Calculated properties

Task: estimate the r2SCAN molecular dynamics result for one impact of a neutral 8 eV He atom on clean W(100) (0° off-normal, 0 K slab, initial line of flight 0.46 Å from W in the top layer and 1.80 Å from W at z = 1.5 Å, depth z positive into the slab from the outermost host atom) (remark: one trajectory, not a mean).
Answer: kinetic energy of the substrate at t = 0.7 fs 0.00 eV, kinetic energy of the substrate at t = 4 fs 0.00 eV, kinetic energy of the substrate at t = 7.3 fs 0.00 eV, kinetic energy of the substrate at t = 10.7 fs 0.00 eV, kinetic energy of the substrate at t = 13.7 fs 0.10 eV and kinetic energy of the substrate at t = 16.4 fs 0.40 eV

Q: What does r2SCAN molecular dynamics give for one impact of a neutral 25 eV Ar atom on initially bare Si(100), with buckled dimers (p(2×2)), after adding 10.2 Cl per nm² (incident along the normal, on a line that passes 1.55 Å from Cl 0.7 Å below the top and 1.81 Å from Cl 1.9 Å below the top, slab at 0 K, depths below the host's highest atom, negative above it) (remark: one trajectory, not a mean)?
A: The kinetic energy of the substrate at t = 1.2 fs is 0.00 eV, the kinetic energy of the substrate at t = 7.1 fs is 0.00 eV, the kinetic energy of the substrate at t = 13 fs is 0.01 eV, the kinetic energy of the substrate at t = 19.1 fs is 0.18 eV, the kinetic energy of the substrate at t = 25.7 fs is 1.64 eV and the kinetic energy of the substrate at t = 32.9 fs is 4.16 eV.

Q: What does r2SCAN molecular dynamics give for one impact of a neutral 6.8 eV Xe atom on bare Pt(111) (incident at 30° from the normal, on a line that passes 1.75 Å from Pt at the top and 1.50 Å from Pt at the top, slab at 0 K, depths below the host's highest atom, negative above it) (remark: one trajectory, not a mean)?
A: The kinetic energy of the substrate at t = 113.5 fs is 1.28 eV, the kinetic energy of the substrate at t = 149.5 fs is 1.72 eV, the kinetic energy of the substrate at t = 209.5 fs is 1.37 eV, the kinetic energy of the substrate at t = 269.5 fs is 1.06 eV, the kinetic energy of the substrate at t = 299.5 fs is 1.43 eV and the kinetic energy of the substrate at t = 359.5 fs is 2.11 eV.